Computed values

| Compound | Symmetry | Method | Magnetic moment per atom [μB per atom] |
|---|---|---|---|
| MnAu$_{5}$Sb | P4/mmm, #123 | r2SCAN meta-GGA | 0.00 |